Simulation summary

crystal	case	method	remark	O 1s binding energy shift in the initial-state approximation, relative to the O mean in the pristine film [eV]	O 1s binding energy shift without final-state effects, relative to the same atom in the absence of the defect [eV]
amorphous InGaZnO$_{4}$ generated with a cooling rate of 270 K/ps	O atom (bonded to 1 In and 3 Zn; to 1 In, 1 Ga and 2 Zn without the defect; 2.25 Å from the defect) at an O vacancy (charge +2; the missing O was bonded to 1 In, 1 Ga and 2 Zn; nearest metals Zn at 1.6 Å, In at 2.3 Å, Zn at 2.3 Å, Ga at 2.7 Å and In at 3.4 Å)	r²SCAN	not checked against measurements; a learned potential made the glass; without the cell's charged background, about 0.2 eV higher per unit of positive charge; with the core hole its sign may differ	0.16	-0.17